First-principles data

According to r²SCAN, a neutral O vacancy in La2ZnIrO6 (P21/c) (O-rich) has a formation energy of 3.8 eV. According to r²SCAN, the (11-22) surface of Zr5AlSn3 (P63/mcm) has a vacuum work function of 4.0 eV. According to r²SCAN, MnFe3P2 (Pm) (remark: the magnetic order is undecided) has a largest atomic magnetic moment of 3.15 Bohr magnetons, a magnetic polarization J of 1.39 T, an absolute DOS spin polarization at EF of 1 % and a FM stabilisation energy against the most favourable competing order of 9 meV per magnetic atom. According to r²SCAN+rVV10, Li3Ga14 (R3m) has a shear modulus of 31 GPa and a Young's modulus of elasticity of 78 GPa.